According to r2SCAN, La₂Ir intermetallic (P3̄m1) has a resistivity times mean free path, ρλ (in the basal plane) of 20.97 10⁻¹⁶ Ω m² and a resistivity times mean free path, ρλ (along c) of 19.41 10⁻¹⁶ Ω m².

According to PBEsol, Hf₂MoCu intermetallic (P4/mmm) (cell parameters taken from Hf₂MoPt) has a resistivity times mean free path, ρλ (in the basal plane) of 8.610 10⁻¹⁶ Ω m² and a resistivity times mean free path, ρλ (along c) of 10.08 10⁻¹⁶ Ω m².